r2SCAN run on Li2PtGe (space group F-43m) finished: formation energy = -0.66 eV per atom
r2SCAN run on LaPdO2 (space group P4/mmm) finished: formation energy = -2.16 eV per atom
r2SCAN run on BaBi6O (space group R-3m) finished: formation energy = -0.65 eV per atom
r²SCAN+U run on Li2TiO3 (space group Imm2) finished: formation energy = -2.86 eV per atom [measured: Li2TiO3 (C2/c): formation enthalpy = -1670.7 kJ/mol (298.15 K)]
r2SCAN run on LaPd3O4 (space group Pm-3n) finished: formation energy = -1.54 eV per atom
r2SCAN run on Se8S (space group C2) finished: formation energy = 0.01 eV per atom
optB86b-vdW run on half-Heusler HfCoSb finished: formation energy = -0.70 eV per atom
vdW-DF3-opt2 run on Ta2CBi2S2 (space group R-3m) finished: formation energy = -0.66 eV per atom
r²SCAN+U run on Y4Cr2NbSbO14 (space group C2/m) finished: formation energy = -3.15 eV per atom
r2SCAN run on Sc2Mo3GeB2 (space group I4cm) finished: formation energy = -0.52 eV per atom
r2SCAN run on TiTaC2 (space group P4_2/mmc) finished: formation energy = -0.91 eV per atom
r2SCAN run on YAgOTe (space group P4/nmm) finished: formation energy = -2.04 eV per atom